Q: What does r2SCAN meta-GGA give for Pt3Rh4V (space group I4/mmm)?
A: The partial DOS of V 3d states at EF per eV and V atom is 0.39, the partial DOS of Rh 4d states at EF per eV and Rh atom is 0.80 and the partial DOS of Pt 5d states at EF per eV and Pt atom is 0.48.

Task: estimate the r2SCAN meta-GGA result for PtIr2Fe3 (space group P4/mmm).
Answer: partial DOS of Fe 3d states at EF per eV and Fe atom 0.54, partial DOS of Ir 5d states at EF per eV and Ir atom 0.45 and partial DOS of Pt 5d states at EF per eV and Pt atom 0.25

Task: estimate the r2SCAN meta-GGA result for Hf2CoRu5B2 (space group P4/mbm).
Answer: partial DOS of Hf 5d states at EF per eV and Hf atom 0.21, partial DOS of Co 3d states at EF per eV and Co atom 0.38, partial DOS of Ru 4d states at EF per eV and Ru atom 0.53 and partial DOS of B 2p states at EF per eV and B atom 0.075

Q: What does r2SCAN+rVV10 give for Am2CsCl8 (space group C2/m)?
A: The partial DOS of Am 6d states at EF per eV and Am atom is 0.017, the partial DOS of Am 5f states at EF per eV and Am atom is 2.14 and the partial DOS of Cl 3p states at EF per eV and Cl atom is 0.31.

Q: What does r2SCAN meta-GGA give for ZnNiTi4 (space group P4/mmm)?
A: The partial DOS of Ti 3d states at EF per eV and Ti atom is 0.68, the partial DOS of Ni 3d states at EF per eV and Ni atom is 0.46 and the partial DOS of Zn 3d states at EF per eV and Zn atom is 0.012.

Q: What does r2SCAN meta-GGA give for PdRuAs (space group F-43m)?
A: The partial DOS of Ru 4d states at EF per eV and Ru atom is 0.83, the partial DOS of Pd 4d states at EF per eV and Pd atom is 0.19, the partial DOS of As 4s states at EF per eV and As atom is 0.036 and the partial DOS of As 4p states at EF per eV and As atom is 0.13.

Task: estimate the r2SCAN meta-GGA result for Zn4Ni2Sc (space group I4/mmm).
Answer: partial DOS of Sc 3d states at EF per eV and Sc atom 0.71, partial DOS of Ni 3d states at EF per eV and Ni atom 0.63 and partial DOS of Zn 3d states at EF per eV and Zn atom 0.012

Task: estimate the r2SCAN meta-GGA result for Ni12AlSb3 (space group P4/mmm).
Answer: partial DOS of Ni 3d states at EF per eV and Ni atom 0.57, partial DOS of Al 3p states at EF per eV and Al atom 0.11, partial DOS of Sb 5s states at EF per eV and Sb atom 0.014 and partial DOS of Sb 5p states at EF per eV and Sb atom 0.40

Q: What does r2SCAN meta-GGA give for Al5Au3Zr2 (space group Cmc21)?
A: The partial DOS of Zr 4d states at EF per eV and Zr atom is 0.84, the partial DOS of Au 5d states at EF per eV and Au atom is 0.066 and the partial DOS of Al 3p states at EF per eV and Al atom is 0.095.

Q: What does r2SCAN meta-GGA give for RuNiVGe (space group I-4m2)?
A: The partial DOS of V 3d states at EF per eV and V atom is 0.68, the partial DOS of Ni 3d states at EF per eV and Ni atom is 0.16, the partial DOS of Ru 4d states at EF per eV and Ru atom is 0.17, the partial DOS of Ge 4s states at EF per eV and Ge atom is 0.017 and the partial DOS of Ge 4p states at EF per eV and Ge atom is 0.054.

Task: estimate the r2SCAN meta-GGA result for Ti5MoC6 (space group C2/m).
Answer: partial DOS of Ti 3d states at EF per eV and Ti atom 0.34, partial DOS of Mo 4d states at EF per eV and Mo atom 0.94 and partial DOS of C 2p states at EF per eV and C atom 0.17

Q: What does r2SCAN meta-GGA give for Zn2Rh3Ca (space group P6/mmm)?
A: The partial DOS of Ca 3d states at EF per eV and Ca atom is 0.093, the partial DOS of Rh 4d states at EF per eV and Rh atom is 1.44 and the partial DOS of Zn 3d states at EF per eV and Zn atom is 0.041.

Task: estimate the r2SCAN meta-GGA result for NiFe3P4 (space group Pm).
Answer: partial DOS of Fe 3d states at EF per eV and Fe atom 0.41, partial DOS of Ni 3d states at EF per eV and Ni atom 0.23 and partial DOS of P 3p states at EF per eV and P atom 0.11

Task: estimate the r2SCAN+rVV10 result for Sn6TeSe3S2 (space group C2/m).
Answer: partial DOS of Sn 5s states at EF per eV and Sn atom 0.016, partial DOS of Sn 5p states at EF per eV and Sn atom 0.032, partial DOS of Te 5s states at EF per eV and Te atom 0.005, partial DOS of Te 5p states at EF per eV and Te atom 0.041, partial DOS of Se 4p states at EF per eV and Se atom 0.026 and partial DOS of S 3p states at EF per eV and S atom 0.016

Task: estimate the r2SCAN+rVV10 result for Bi6Al2Ca5 (space group Pbam).
Answer: partial DOS of Ca 3d states at EF per eV and Ca atom 0.082, partial DOS of Al 3p states at EF per eV and Al atom 0.029, partial DOS of Bi 6s states at EF per eV and Bi atom 0.008 and partial DOS of Bi 6p states at EF per eV and Bi atom 0.28

Task: estimate the r2SCAN+rVV10 result for FrReBr6 (space group C2/c).
Answer: partial DOS of Re 5d states at EF per eV and Re atom 1.88 and partial DOS of Br 4p states at EF per eV and Br atom 0.40

Q: What does r2SCAN+rVV10 give for Ru2I5Cl (space group Amm2)?
A: The partial DOS of Ru 4d states at EF per eV and Ru atom is 0.27, the partial DOS of I 5p states at EF per eV and I atom is 0.092 and the partial DOS of Cl 3p states at EF per eV and Cl atom is 0.043.

Q: What does r2SCAN meta-GGA give for Al3Pd2Sc (space group P6/mmm)?
A: The partial DOS of Sc 3d states at EF per eV and Sc atom is 0.69, the partial DOS of Pd 4d states at EF per eV and Pd atom is 0.21 and the partial DOS of Al 3p states at EF per eV and Al atom is 0.33.

Q: What does r2SCAN meta-GGA give for Pt2AgB2 (space group I4/mmm)?
A: The partial DOS of Pt 5d states at EF per eV and Pt atom is 0.16, the partial DOS of Ag 4d states at EF per eV and Ag atom is 0.040 and the partial DOS of B 2p states at EF per eV and B atom is 0.17.

Q: What does r2SCAN meta-GGA give for Ga2Zn4Ag5 (space group C2/m)?
A: The partial DOS of Ag 4d states at EF per eV and Ag atom is 0.046, the partial DOS of Zn 3d states at EF per eV and Zn atom is 0.006, the partial DOS of Ga 4s states at EF per eV and Ga atom is 0.10 and the partial DOS of Ga 4p states at EF per eV and Ga atom is 0.39.

Task: estimate the r2SCAN+rVV10 result for TaNiSe3 (space group Ama2).
Answer: partial DOS of Ni 3d states at EF per eV and Ni atom 0.95, partial DOS of Ta 5d states at EF per eV and Ta atom 0.38 and partial DOS of Se 4p states at EF per eV and Se atom 0.35

Task: estimate the r2SCAN meta-GGA result for Ga3Ir2La (space group Cmcm).
Answer: partial DOS of La 5d states at EF per eV and La atom 0.59, partial DOS of La 4f states at EF per eV and La atom 0.095, partial DOS of Ir 5d states at EF per eV and Ir atom 0.44, partial DOS of Ga 4s states at EF per eV and Ga atom 0.030 and partial DOS of Ga 4p states at EF per eV and Ga atom 0.25

Q: What does r2SCAN+U give for MnZnAsO6 (space group P-31c)?
A: The partial DOS of Zn 3d states at EF per eV and Zn atom is 0.068, the partial DOS of Mn 3d states at EF per eV and Mn atom is 0.23, the partial DOS of As 4s states at EF per eV and As atom is 0.001, the partial DOS of As 4p states at EF per eV and As atom is 0.007 and the partial DOS of O 2p states at EF per eV and O atom is 0.56.

Q: What does r2SCAN meta-GGA give for SrAg6Ga4 (space group P-6m2)?
A: The partial DOS of Sr 4d states at EF per eV and Sr atom is 0.64, the partial DOS of Ag 4d states at EF per eV and Ag atom is 0.071, the partial DOS of Ga 4s states at EF per eV and Ga atom is 0.061 and the partial DOS of Ga 4p states at EF per eV and Ga atom is 0.51.